Simulation summary

We ran r2SCAN on CaCdGe (P4/nmm) and found that its atomic volume is 23.8 Å³ per atom. When the neutral point defect V<sub>Sc</sub> (site 3 of 5) in AlN<sub>7</sub>Sc<sub>5</sub>Y (Cm) (supercell size: 42 atoms) is calculated with r²SCAN+D3(BJ)-ATM (remark: doubtful: the moment doesn't fit the electron count, so bands are partly filled on this k-mesh), the total spin magnetic moment of the cell is 1.31 μ_B and the maximum local spin moment is 0.622 μ_B. We ran r2SCAN on a thin (101)-oriented layer of CaPt<sub>5</sub>Y<sub>4</sub> (t<sub>film</sub> ≈ 10 Å, surface ∥ parent {510}_cubic) and found that its work function Φ is 3.66 eV. We ran r2SCAN on InPdTi (P-62m) (remark: doubtful) and found that its K<sub>0</sub> is 133 GPa. When STeW (R3m) is calculated with rVV10 (remark: doubtful: the gap is so narrow that the bands may be inverted), the electron band mass is 0.70 m0. When the (11-20) face of Pb<sub>4</sub>SSe<sub>4</sub>Sn (R3m) (6.4 Å thick) is calculated with rev-vdW-DF2, the E<sub>vac</sub> − E<sub>CBM</sub> is 4.11 eV. We ran HSE06 on the (100) face of wurtzite-derived Mg<sub>2</sub>N<sub>3</sub>Sb (5.1 Å thick) and found that its ionization potential is 5.32 eV. We ran MACE-MPA-0 (machine-learned potential) on HfO<sub>3</sub>Zn (R3c) (remark: doubtful) and found that its formation energy per atom is -2.80 eV atom⁻¹. When Se substituting for P in W3P (I-42m) (25% Se) is calculated with AM05, the N(E) within ~0.4 eV of E<sub>F</sub> is 0.621 states/eV per atom. We ran PBEsol on the (10-10) face of CoIrLa<sub>6</sub> (R-3) (7.8 Å thick) and found that its work function Φ is 2.75 eV. When Be3HgSe4 (P-43m) is calculated with r2SCAN, the atomic volume is 20.0 Å³ per atom. We ran LDA on the (11-20) face of BGa<sub>4</sub>P<sub>5</sub> (R3m) (3.7 Å thick) (remark: doubtful: it includes the strain energy of another functional's geometry) and found that its γ<sub>surf</sub> is 0.73 J/m2. We ran PET-MAD-S 1.6+D3(BJ) (machine-learned potential) on the point defect Ge<sub>Al</sub> (site 1 of 7) in Al<sub>7</sub>AsGaP<sub>7</sub> (Cm) (sublattice concentration 1/14) and found that its energy of substitution is 1.39 eV. When Co<sub>7</sub>Rh<sub>3</sub> (P-6m2) is calculated with PBEsol, the elastic constant C<sub>13</sub> is 140.4 GPa, the elastic constant C<sub>33</sub> is 456.7 GPa, the elastic constant C<sub>44</sub> is 103.1 GPa, the maximum local spin moment is 1.798 μ_B and the ν<sub>H</sub> is 0.290. When CaPb2SnTe3S (Pm) is calculated with r2SCAN, the hole effective mass (harmonic mean over directions) is 0.157 m0 and the enthalpy of mixing ΔH<sub>mix</sub> from the P2/m end members CaPb<sub>2</sub>SnTe<sub>4</sub> and CaPb<sub>2</sub>SnS<sub>4</sub> is 34.83 meV atom⁻¹. We ran r2SCAN on the point defect Ru<sub>Ti</sub> (7-fold site) in Se<sub>4</sub>Ti<sub>5</sub> (I4/m) (sublattice concentration 1/15) and found that its N(E) within ~0.4 eV of E<sub>F</sub> is 0.672 states/eV per atom.